First-principles data

TiW in Fd-3m, Ti 2p core level, reference: titanium, in space group 194 by r2SCAN meta-GGA → binding energy below the Fermi energy 453.17 eV, XPS chemical shift -0.63 eV, initial-state CLS -0.63 eV, final-state screening contribution to the chemical shift 0.00 eV
IrSn4 in P3121, Sn 3d core level, reference: white tin, in space group 141 by r2SCAN meta-GGA → binding energy below the Fermi energy 485.05 eV, XPS chemical shift 0.15 eV, initial-state CLS 0.00 eV, final-state screening contribution to the chemical shift 0.16 eV
orthorhombic IrGe in Pnma, Ge 3d level, reference: germanium, in space group 227 by r2SCAN meta-GGA → binding energy below the Fermi energy 28.78 eV, XPS chemical shift -0.58 eV, initial-state CLS -0.31 eV, final-state screening contribution to the chemical shift -0.28 eV
orthorhombic FeB4, B 1s level, reference: ZrB2, in space group 191 by r2SCAN meta-GGA → binding energy below the Fermi energy 188.35 eV, XPS chemical shift 0.45 eV, initial-state CLS 0.68 eV, final-state screening contribution to the chemical shift -0.23 eV
La7Pt3 in P63mc, Pt 4f core level, reference: platinum, in space group 225 by r2SCAN meta-GGA → binding energy below the Fermi energy 71.98 eV, XPS chemical shift 0.91 eV, initial-state CLS 0.23 eV, final-state screening contribution to the chemical shift 0.68 eV
Fe2AlB2 MAB phase, Fe 2p level, reference: LaFePO, in space group 129 by r2SCAN meta-GGA → binding energy below the Fermi energy 707.46 eV, XPS chemical shift 0.66 eV, initial-state CLS 0.43 eV, final-state screening contribution to the chemical shift 0.23 eV
orthorhombic Cu3Si in Pmm2, Si 2p level, reference: silicon, in space group 227 by r2SCAN meta-GGA → binding energy below the Fermi energy 99.72 eV, XPS chemical shift 0.93 eV, initial-state CLS 1.45 eV, final-state screening contribution to the chemical shift -0.52 eV
antiperovskite Sc3SnC, Sn 3d level, reference: white tin, in space group 141 by r2SCAN meta-GGA → binding energy below the Fermi energy 484.91 eV, XPS chemical shift 0.01 eV, initial-state CLS -0.21 eV, final-state screening contribution to the chemical shift 0.22 eV
triclinic Ti8GeSi7 in P-1, Ti 2p level, reference: titanium, in space group 194 by r2SCAN meta-GGA → binding energy below the Fermi energy 453.95 eV, XPS chemical shift 0.15 eV, initial-state CLS 0.06 eV, final-state screening contribution to the chemical shift 0.09 eV
rhombohedral Cu3Sn3S8 in R-3m, S 2p level, reference: 2H-TaS2, in space group 194 by r2SCAN meta-GGA → binding energy below the Fermi energy 161.28 eV, XPS chemical shift 0.47 eV, initial-state CLS 0.57 eV, final-state screening contribution to the chemical shift -0.10 eV
tetragonal Fe5Si2B in I4/mcm, Si 2p level, reference: silicon, in space group 227 by r2SCAN meta-GGA → binding energy below the Fermi energy 98.91 eV, XPS chemical shift 0.12 eV, initial-state CLS 0.31 eV, final-state screening contribution to the chemical shift -0.19 eV
ZrSn2 in Fddd, Sn 3d core level, reference: white tin, in space group 141 by r2SCAN meta-GGA → binding energy below the Fermi energy 484.79 eV, XPS chemical shift -0.11 eV, initial-state CLS -0.24 eV, final-state screening contribution to the chemical shift 0.13 eV